{"formula": "Rb₂Zn₂OSe₂", "sg": "C2/m, monoclinic", "xc": "PBEsol", "static dielectric constant κ": 10}